1. amorphous GaZnO_x (Ga/Zn = 1/1), Ga atom (neighbours O at 1.79, 1.83, 1.90 and 1.93 Å; nearest metal Ga at 2.91 Å), defect-free, quenched sample 4: r²SCAN (remark: not checked against measurements; a learned potential made the glass) initial-state contribution to the Ga 1s binding energy shift from the average over Ga atoms in the defect-free film -0.04 eV
2. zinc in place of indium plus added hydrogen close to where amorphous Al2O3 meets the (001) surface of bixbyite-phase In2O3, 3.9 Å into the bixbyite In2O3 from interface 1: HSE (remark: one site in one model; its depth differs with its charge; not checked against measurements) energy released on binding a free H atom, with the defect in charge state 0 both before and after 4.95 eV, hydrogen binding energy referenced to the isolated atom (Fermi energy at the center of the bixbyite In2O3 bandgap, positive if favorable) 4.51 eV, energy cost of removing the bound H as a free atom with E_F at the conduction band edge of bixbyite-phase In2O3 3.21 eV
3. C2H4 on hydroxyl-covered β-Ga2O3(010), terminal OH density 5.8 nm⁻², bridging OH density 5.8 nm⁻², coverage 0.73 per nm², intact: r2SCAN+rVV10 distortion energy of the surface on adsorption 0.04 eV, molecular deformation energy on adsorption 0.00 eV, ΔE_int of the deformed adsorbate and slab -0.46 eV, E_ads,nl (nonlocal dispersion part of the adsorption energy) -0.21 eV, ΔZPVE upon adsorption 0.04 eV, highest-frequency harmonic mode of the adsorbate 3212 1/cm
4. iPrOH adsorbed on fluorinated monoclinic HfO2(001), with 7.6 bridging F per nm², coverage 0.95 per nm², intact: RPBE-D3//r2SCAN+rVV10 (remark: not checked against measurements; one of several forms of this termination; the surface is metastable, as it has a lower form) E_ads (negative for stable adsorption) -1.33 eV
5. monoclinic IGZO in P2/m, monoclinic, W_In, Ga and Zn ordered in rows, charge +2, spin 1/2, on the In site with 6 O at a mean 2.19 Å, about Ci symmetry, nucleus: O with 1 Ga at 1.97 Å and 3 In at 2.17 to 2.27 Å, 3.95 Å from the atom with the most spin, mean of 2 alike: HSE (remark: sensitive to the k-mesh) p-orbital spin population in the atom's PAW sphere 0.004 electrons
6. single W adatom at a triangular-microfacet step edge (B step) on the (0001) face of Os: GGA-PBEsol (remark: the same calculation in r2SCAN+rVV10 missed its lab check on barriers) upper-terrace surface diffusion activation energy, hop mechanism 0.760 eV, migration barrier along the step bottom, by hopping 1.100 eV, descent saddle-point energy for the hop mechanism, relative to the upper-edge adsorption site 1.054 eV, Ehrlich–Schwoebel barrier for hopping (step-descent saddle energy minus terrace saddle energy) 0.434 eV, activation energy for step descent via the exchange mechanism, starting at the upper edge 1.045 eV, E_ES (exchange), descent saddle relative to terrace saddle 0.424 eV
7. hexagonal zinc(II) oxide in P63mc, hexagonal, wurtzite structure, under a constant hydrostatic tension of 2 GPa, in shear on (0001) along [1-100], other stresses relaxed, stress and strain counted from the hydrostatic state: GGA-PBEsol (remark: not checked against measurements) ideal shear strength τ_max (first peak of true stress vs. strain) 8.44 GPa, γ_eng at τ_peak 33.3 %
8. amorphous Ta2O5 with 4.7 OH per nm², C atom (in C8H19N2Ta; bonded to 3 H and C; one of 5 alike) of the adsorbed product of the step O-H* + O-Ta(NtBu)(NEt2)2* → (O)2Ta(NtBu)(NEt2)* + HNEt2 (earlier: Ta(NtBu)(NEt2)3 binds at O-H and loses NEt2 as HNEt2), coverage 0.79 per nm²: PBEsol ΔSCF on r2SCAN+rVV10 geometries (remark: not checked against measurements; one small patch, and a learned potential made the glass; the surface is metastable, as it has a lower form; the product may have lower forms) core-level C 1s binding-energy shift (relative to C bonded to 3 H and C in gaseous Ta(NtBu)(NEt2)3, C-C 1.53 Å) -0.63 eV